Calculated properties

When MoO2Cl2 adsorbed on a full inhibitor layer of butanal (bound by butanal + H* → C4H9O*; 3.0 per nm²), less one molecule per cell, on hydroxylated monoclinic ZrO2 (-111) surface with a bridging OH density of 4.5 nm⁻² (A = 1.33 nm² per cell) is calculated with transition-state theory on optB88-vdW//r2SCAN+rVV10 (remark: not checked against measurements; with estimated vibrations), the activation energy for molecular desorption from the Arrhenius equation at 400 °C is 2.03 eV, the log10 of the first-order rate constant for molecular desorption in s⁻¹ at 250 °C is -0.9, the log10 of the first-order rate constant for molecular desorption in s⁻¹ at 400 °C is 3.5 and the log10 of the first-order rate constant for molecular desorption in s⁻¹ at 550 °C is 6.2.
When MoO2Cl2 adsorbed on a full inhibitor layer of butanethiol (bound by BuSH + OH* → C4H9S* + H2O; 4.1 per nm²) on a-MoO3 surface (4.1 OH nm⁻²) representing the native oxide of molybdenum (A = 1.46 nm² per cell) is calculated with transition-state theory on r2SCAN+rVV10 (remark: not checked against measurements; one patch of a glass that a learned potential made; with estimated vibrations), the activation energy for molecular desorption from the Arrhenius equation at 400 °C is 0.46 eV, the log10(A_des / s⁻¹) for molecular desorption at 400 °C is 16.4, the log10 of the first-order rate constant for molecular desorption in s⁻¹ at 250 °C is 11.9 and the log10 of the first-order rate constant for molecular desorption in s⁻¹ at 400 °C is 13.0.
We ran transition-state theory on r2SCAN+rVV10 on tris(tert-butoxy)(hydroxy)silane adsorbed on bare Mo(110) (1.12 nm² cell) (remark: crowded by its periodic images; the adsorbed molecule has a nearly broken bond) and found that its activation energy for molecular desorption from the Arrhenius equation at 250 °C is 1.98 eV, its log10(A_des / s⁻¹) for molecular desorption at 250 °C is 20.5, its log10 of the first-order rate constant for molecular desorption in s⁻¹ at 150 °C is -3.1, its log10 of the first-order rate constant for molecular desorption in s⁻¹ at 250 °C is 1.4, its log10 of the first-order rate constant for molecular desorption in s⁻¹ at 350 °C is 4.5 and its log10 of the first-order rate constant for molecular desorption in s⁻¹ at 450 °C is 6.6.
We ran transition-state theory on r2SCAN+rVV10 on bis(cyclopentadienyl)dimethylhafnium adsorbed on a full inhibitor layer of butylphosphonic acid (bound by BuPO3H2 + OH* → PC4H10O3* + H2O; 3.4 per nm²), less one molecule per cell, on amorphous SiO2 film surface with an areal OH density of 4.1/nm² (A = 1.45 nm² per cell) (remark: not checked against measurements; one patch of a glass that a learned potential made; the slab has a lower form; with estimated vibrations) and found that its activation energy for molecular desorption from the Arrhenius equation at 250 °C is 0.68 eV, its log10(A_des / s⁻¹) for molecular desorption at 250 °C is 17.8, its log10 of the first-order rate constant for molecular desorption in s⁻¹ at 150 °C is 9.6, its log10 of the first-order rate constant for molecular desorption in s⁻¹ at 250 °C is 11.2 and its log10 of the first-order rate constant for molecular desorption in s⁻¹ at 350 °C is 12.3.
We ran transition-state theory on rev-vdW-DF2//r2SCAN+rVV10 on MoCl5 adsorbed on a full inhibitor layer of HCOOH (bound by HCOOH → CHO2* + ½ H2; 5.6 per nm²), less one molecule per cell, on clean TiN(100) (A = 1.78 nm² per cell) (remark: not checked against measurements; with estimated vibrations) and found that its activation energy for molecular desorption from the Arrhenius equation at 400 °C is 2.01 eV, its log10 of the first-order rate constant for molecular desorption in s⁻¹ at 250 °C is -0.1, its log10 of the first-order rate constant for molecular desorption in s⁻¹ at 400 °C is 4.3 and its log10 of the first-order rate constant for molecular desorption in s⁻¹ at 550 °C is 7.0.
We ran transition-state theory on optB88-vdW//r2SCAN+rVV10 on HfCl4 adsorbed on a full inhibitor layer of methanethiol (bound by MeSH → CH3S* + ½ H2; 6.1 per nm²), less one molecule per cell, on bare Cu(111) surface (A = 1.48 nm² per cell) (remark: not checked against measurements; the inhibitors move aside, over an unknown barrier; with estimated vibrations) and found that its activation energy for molecular desorption from the Arrhenius equation at 250 °C is 1.66 eV, its log10 of the first-order rate constant for molecular desorption in s⁻¹ at 150 °C is -2.9, its log10 of the first-order rate constant for molecular desorption in s⁻¹ at 250 °C is 0.9 and its log10 of the first-order rate constant for molecular desorption in s⁻¹ at 350 °C is 3.4.
When Mo(CO)6 adsorbed on a full inhibitor layer of thiophene (bound by thiophene → C4H4S*; 2.7 per nm²) on bare W(110) surface (A = 1.48 nm² per cell) is calculated with transition-state theory on r2SCAN+rVV10 (remark: not checked against measurements; with estimated vibrations), the activation energy for molecular desorption from the Arrhenius equation at 250 °C is 0.50 eV, the log10(A_des / s⁻¹) for molecular desorption at 250 °C is 16.4, the log10 of the first-order rate constant for molecular desorption in s⁻¹ at 150 °C is 10.5, the log10 of the first-order rate constant for molecular desorption in s⁻¹ at 250 °C is 11.6 and the log10 of the first-order rate constant for molecular desorption in s⁻¹ at 350 °C is 12.4.
When Mo(CO)6 adsorbed on a full inhibitor layer of 2,2,6,6-tetramethyl-3,5-heptanedione (enol) (bound by Hthd + OH* → C11H19O2* + H2O; 1.8 per nm²), less one molecule per cell, on amorphous Al2O3 film surface with an areal OH density of 7.2/nm² (A = 1.11 nm² per cell) is calculated with transition-state theory on ωB97M-V//r2SCAN+rVV10 (remark: not checked against measurements; one patch of a glass that a learned potential made; the slab has a lower form; with estimated vibrations), the activation energy for molecular desorption from the Arrhenius equation at 250 °C is 0.69 eV, the log10 of the first-order rate constant for molecular desorption in s⁻¹ at 150 °C is 8.2, the log10 of the first-order rate constant for molecular desorption in s⁻¹ at 250 °C is 9.8 and the log10 of the first-order rate constant for molecular desorption in s⁻¹ at 350 °C is 10.9.
We ran transition-state theory on optB88-vdW//r2SCAN+rVV10 on tetrakis(dimethylamido)hafnium adsorbed on a full inhibitor layer of hexafluoroacetylacetone (enol) (bound by Hhfac + NH2* → C5HO2F6* + NH3; 1.7 per nm²) on amorphous Si3N4, surface groups: 4.3 NH2/nm² + 4.3 NH/nm² (A = 1.16 nm² per cell) (remark: not checked against measurements; one patch of a glass that a learned potential made; the slab has a lower form; with estimated vibrations) and found that its activation energy for molecular desorption from the Arrhenius equation at 250 °C is 0.88 eV, its log10 of the first-order rate constant for molecular desorption in s⁻¹ at 150 °C is 8.6, its log10 of the first-order rate constant for molecular desorption in s⁻¹ at 250 °C is 10.7 and its log10 of the first-order rate constant for molecular desorption in s⁻¹ at 350 °C is 12.0.
We ran transition-state theory on rev-vdW-DF2//r2SCAN+rVV10 on tetrakis(tert-butoxo)hafnium adsorbed on bare Ru(0001) surface (A = 1.57 nm² per cell) (remark: this method missed its lab check on desorption) and found that its activation energy for molecular desorption from the Arrhenius equation at 250 °C is 2.15 eV, its log10 of the first-order rate constant for molecular desorption in s⁻¹ at 150 °C is -3.0, its log10 of the first-order rate constant for molecular desorption in s⁻¹ at 250 °C is 2.0, its log10 of the first-order rate constant for molecular desorption in s⁻¹ at 350 °C is 5.3 and its log10 of the first-order rate constant for molecular desorption in s⁻¹ at 450 °C is 7.6.
We ran transition-state theory on optB88-vdW//r2SCAN+rVV10 on benzoic acid adsorbed on amorphous HfO2 with 6.7 OH per nm² (1.19 nm² cell) (remark: not checked against measurements; one patch of a glass that a learned potential made) and found that its activation energy for molecular desorption from the Arrhenius equation at 250 °C is 1.67 eV, its log10 of the first-order rate constant for molecular desorption in s⁻¹ at 150 °C is -1.3, its log10 of the first-order rate constant for molecular desorption in s⁻¹ at 250 °C is 2.5, its log10 of the first-order rate constant for molecular desorption in s⁻¹ at 350 °C is 5.1 and its log10 of the first-order rate constant for molecular desorption in s⁻¹ at 450 °C is 6.9.
We ran transition-state theory on r2SCAN+rVV10 on HfI4 adsorbed on bare Pt(111) surface (A = 1.07 nm² per cell) (remark: its electronic state is in doubt) and found that its activation energy for molecular desorption from the Arrhenius equation at 250 °C is 4.28 eV, its log10(A_des / s⁻¹) for molecular desorption at 250 °C is 17.8, its log10 of the first-order rate constant for molecular desorption in s⁻¹ at 150 °C is -33.3, its log10 of the first-order rate constant for molecular desorption in s⁻¹ at 250 °C is -23.5, its log10 of the first-order rate constant for molecular desorption in s⁻¹ at 350 °C is -16.9 and its log10 of the first-order rate constant for molecular desorption in s⁻¹ at 450 °C is -12.1.